First-principles data

1. Ti2N (P-3m1), lattice fixed to that of Hf2N: DFT (PBEsol) lowest zone-center optical phonon frequency (negative if imaginary) 192.9 cm^-1
2. In2Al5N4As3 (Cm), lattice fixed to that of In2Ga5N4As3: MACE-MPA-0 (machine-learned potential) lowest zone-center optical phonon frequency (negative if imaginary) 64.31 cm^-1
3. Y2ScInN4 (Cmmm): DFT (PBEsol) lowest zone-center optical phonon frequency (negative if imaginary) 86.04 cm^-1
4. C15 TiCo2 (Fd-3m), [001], [110] shear strain component = +1.8%: MEAM (force field) lowest zone-center optical phonon frequency (negative if imaginary) 92.28 cm^-1
5. HfZr2TiN4 (Pmm2): DFT (PBEsol) lowest zone-center optical phonon frequency (negative if imaginary) 138.5 cm^-1, electron-phonon coupling constant λ 0.766, electron mean free path at 300 K 4.366 nm
6. NbRuCu4 (F-43m): SevenNet-0 (machine-learned potential) lowest zone-center optical phonon frequency (negative if imaginary) 68.04 cm^-1
7. Bi2S2Te (I4/mmm): SevenNet-0 (machine-learned potential) lowest zone-center optical phonon frequency (negative if imaginary) -29.29 cm^-1
8. Pt2Cu2InSn (I4mm): hybrid DFT (HSE06) lowest zone-center optical phonon frequency (negative if imaginary) 74.76 cm^-1
9. Hf2Nb2CN (Cmmm): DFT (PBEsol) lowest zone-center optical phonon frequency (negative if imaginary) -40.19 cm^-1
10. RbKBr2 (R-3m): DFT (LDA) lowest zone-center optical phonon frequency (negative if imaginary) 77.97 cm^-1, mean clamped-ion dielectric constant 2.749, directionally averaged long-wavelength refractive index 1.658, signed birefringence (nε − nω) 0.002
11. Pt3Al (Pm-3m), +1.6% biaxial strain in the (110) plane: HISS+SOC lowest zone-center optical phonon frequency (negative if imaginary) 103.5 cm^-1
12. Cs2Na3H5 (C2/m): PET-MAD-S 1.6 (machine-learned potential) lowest zone-center optical phonon frequency (negative if imaginary) 49.31 cm^-1
13. alpha-PbO (P4/nmm), -3% uniaxial strain parallel to [001]: rev-vdW-DF2 lowest zone-center optical phonon frequency (negative if imaginary) 83.08 cm^-1, mean phonon thermal conductivity κph at a temperature of 300 K 6.679 W/mK, lattice thermal conductivity perpendicular to the c axis at 300 K 9.184 W/mK, κL along the c axis at 300 K 1.669 W/mK, average κL at 300 K (isotopically pure) 6.687 W/mK; vs experiment: unstrained PbO (phase not stated): thermal conductivity 2.9 W/(m K) (polycrystal, 311 K), thermal conductivity 2.77 W/(m K) (ceramic, 311 K, bulk density 7.98 g/cm3, not fully dense), thermal conductivity 2.77 W/(m K) (ceramic, 311 K, not fully dense, bulk density 7.98 g/cm3, high vacuum apparatus)
14. KNa2BiBr6 (R3), (0001)-plane biaxial strain: +1.6%, cell clamped out of plane: hybrid DFT (HSE06) lowest zone-center optical phonon frequency (negative if imaginary) 41.95 cm^-1
15. Ba4AuZn (P4/mmm): hybrid DFT (HSE06) lowest zone-center optical phonon frequency (negative if imaginary) 20.71 cm^-1
16. hexagonal close-packed Ir, (11-20)-plane biaxial strain: +3.6%, cell clamped out of plane: PET-OMat-S (machine-learned potential) lowest zone-center optical phonon frequency (negative if imaginary) 89.42 cm^-1